First-principles data

| Compound | Symmetry | Method | Result |
|---|---|---|---|
| InOF | No. 70 | r²SCAN | 5s-projected electron count per In site in the occupied bands 0.5; indium 5s band centre (filled states only, valence band top at zero) -4.79 eV; 5p-projected electron count per In site in the occupied bands 0.6; indium 5p band centre (filled states only, valence band top at zero) -3.25 eV; 2p-projected electron count per O site in the occupied bands 4.9; oxygen 2p band centre (filled states only, valence band top at zero) -1.94 eV |
| Tl3PuSb2Se6 | No. 12 | r2SCAN+rVV10 | 6s-projected electron count per Tl site in the occupied bands 1.9; thallium 6s band centre (filled states only, valence band top at zero) -4.81 eV; 6p-projected electron count per Tl site in the occupied bands 1.0; 6d-projected electron count per Pu site in the occupied bands 2.1; 5f-projected electron count per Pu site in the occupied bands 5.3; plutonium 5f band centre (filled states only, valence band top at zero) -0.52 eV |
| YWO4Br | No. 12 | r²SCAN | 4d-projected electron count per Y site in the occupied bands 1.1; yttrium 4d band centre (filled states only, valence band top at zero) -4.03 eV; 5d-projected electron count per W site in the occupied bands 3.1; tungsten 5d band centre (filled states only, valence band top at zero) -5.53 eV; 2p-projected electron count per O site in the occupied bands 4.8; oxygen 2p band centre (filled states only, valence band top at zero) -4.00 eV |
| Ni5SnAs | P4/mmm | r²SCAN | 3d-projected electron count per Ni site in the occupied bands 8.9; mean energy of the filled nickel 3d states measured from the Fermi level -2.11 eV; 5s-projected electron count per Sn site in the occupied bands 1.4; mean energy of the filled tin 5s states measured from the Fermi level -9.02 eV; 5p-projected electron count per Sn site in the occupied bands 3.1; mean energy of the filled tin 5p states measured from the Fermi level -4.62 eV |